Computed values

clean NiAl(110) slab, surface Ni atom (bonded to 5 Al and 4 Ni, and to Cl of the adsorbate; 0.2 Å below the adsorbate-free surface's top heavy atom; one of 2 alike) beside reacted ClF3 (split into Cl (on Al and Ni) and 3 × F (on Al)), surface coverage 1.08 nm⁻² | RPBE ΔSCF on r2SCAN+rVV10 geometries (remark: its lab check passed, but had no case like this; other products may be lower) | Ni 2p3/2 binding energy (referenced to the Fermi level, calibrated to one measured line) 852.31 eV | binding energy offset of the nickel 2p3/2 photoemission peak from the substrate's own peak -0.57 eV
bare (010) surface of NiSi (space group Pnma, b < a and b < c), surface Ni atom (bonded to H and 4 Si; 0.1 Å above the adsorbate-free surface's top heavy atom) beside intact adsorbed SiH3Cl, surface coverage 0.89 nm⁻² | RPBE ΔSCF on r2SCAN+rVV10 geometries (remark: its lab check passed, but had no case like this; the thin slab distorts; the surface is metastable, as it has a lower form; partly dissociated, with a bond stretched by over 18%; its calibration, in a metal, may not carry over; at best metastable, as a reacted form is lower) | Ni 2p3/2 binding energy (referenced to the Fermi level, calibrated to one measured line) 852.88 eV